DFT results

r²SCAN gives the (110) surface of W2Cr5 (C2/m) (12.0 Å film) (remark: doubtful) a density of states within about 0.2 eV of the Fermi energy of 0.828 states/eV per atom.
PBE predicts that a thin (110)-oriented layer of tungsten (approx. thickness 13 Å, Ag instead of the outermost W) has a density of states within about 0.2 eV of the Fermi energy of 0.635 states/eV per atom.
PBE gives a (110)-oriented surface of SrCu₂N₂ (P2/m) (slab thickness = 12.5 Å) a density of states within about 0.2 eV of the Fermi energy of 0.757 states/eV per atom.
PBE predicts that the (11-20) surface of AuAg3 (R-3m) (7.4 Å film) (remark: doubtful: the k-mesh, or the interpolation on it, may be too coarse) has a density of states within about 0.2 eV of the Fermi energy of 0.316 states/eV per atom.
PBE gives NiAgAl₂ (C2/m) a density of states within about 0.2 eV of the Fermi energy of 0.382 states/eV per atom and a mean carrier speed at the Fermi energy of 6.722 10⁵ m/s.
r²SCAN predicts that a thin (111)-oriented layer of indium (approx. thickness 8 Å, Ti instead of the outermost In) (remark: doubtful) has a density of states within about 0.2 eV of the Fermi energy of 0.758 states/eV per atom.
r²SCAN gives a freestanding sheet of 1T-TiSSe (2L) a density of states within about 0.2 eV of the Fermi energy of 0.166 states/eV per atom.
PBE+D3(BJ) predicts that a freestanding sheet of FeTaSe₄ (Cm) (4L) (remark: doubtful) has a density of states within about 0.2 eV of the Fermi energy of 0.301 states/eV per atom.
LDA predicts that the (11-20) surface of rhombohedral Sb (R-3m) (8.8 Å film) has a density of states within about 0.2 eV of the Fermi energy of 0.227 states/eV per atom.
PBEsol gives a thin (0001)-oriented layer of Zr₃CN (approx. thickness 10 Å, O instead of the outermost C) a density of states within about 0.2 eV of the Fermi energy of 0.807 states/eV per atom.
LDA gives a (100)-oriented surface of LaIr₂Si₂ (P4/nmm) (slab thickness = 8.4 Å) a density of states within about 0.2 eV of the Fermi energy of 0.528 states/eV per atom.
r²SCAN predicts that gold (Fm3̄m) has a density of states within about 0.2 eV of the Fermi energy of 0.265 states/eV per atom and a mean carrier speed at the Fermi energy of 14.37 10⁵ m/s.
AM05 predicts that a (100) film of MgZn (about 8 Å thick ({11-20} on the underlying hexagonal axes), with Al for the outermost Mg) has a density of states within about 0.2 eV of the Fermi energy of 0.391 states/eV per atom.
r²SCAN gives Co₂Cu₂Al (Imm2) a density of states within about 0.2 eV of the Fermi energy of 0.554 states/eV per atom, a degree of spin polarisation around EF of -48.94 % and a largest atomic spin magnetic moment of 1.819 Bohr magnetons.
PBE predicts that a (100)-oriented surface of TiCoNiSi₆ (I4mm) (slab thickness = 7.2 Å) has a density of states within about 0.2 eV of the Fermi energy of 0.413 states/eV per atom.
WC predicts that the (110) surface of V (Im-3m) (12.7 Å film) has a density of states within about 0.2 eV of the Fermi energy of 1.700 states/eV per atom.
RPBE gives the (111) surface of FeSi2 (Fm-3m) (9.3 Å film) a density of states within about 0.2 eV of the Fermi energy of 0.716 states/eV per atom and a largest atomic spin magnetic moment of 0.000 Bohr magnetons.
r²SCAN+rVV10 predicts that a (110)-oriented surface of CoRhAl₂ (P4/mmm) (slab thickness = 8.3 Å) has a density of states within about 0.2 eV of the Fermi energy of 0.327 states/eV per atom, a degree of spin polarisation around EF of -23.26 % and a largest atomic spin magnetic moment of 1.149 Bohr magnetons.
PBEsol gives the (010) surface of TiTaSi4 (Amm2) (3.5 Å film) a density of states within about 0.2 eV of the Fermi energy of 0.988 states/eV per atom.
WC predicts that a (110)-oriented surface of Heusler MnNi₂Sb (Fm3̄m) (slab thickness = 6.3 Å) has a density of states within about 0.2 eV of the Fermi energy of 0.715 states/eV per atom, a degree of spin polarisation around EF of -14.64 % and a largest atomic spin magnetic moment of 3.695 Bohr magnetons.
PW91 predicts that a (110)-oriented surface of TaVC₂ (P4/mmm) (slab thickness = 10.8 Å) has a density of states within about 0.2 eV of the Fermi energy of 0.532 states/eV per atom.
PBEsol gives a (010)-oriented surface of CoNiGeSi (Pmc2₁) (slab thickness = 5.8 Å) a density of states within about 0.2 eV of the Fermi energy of 0.502 states/eV per atom.
PBE gives a (112̄0)-oriented surface of TiMoN₂ (P6₃/mmc) (slab thickness = 7.2 Å) a density of states within about 0.2 eV of the Fermi energy of 0.583 states/eV per atom.
LDA gives the (110) surface of AuSn4 (Ccce) (5.7 Å film) (remark: doubtful) a density of states within about 0.2 eV of the Fermi energy of 0.448 states/eV per atom.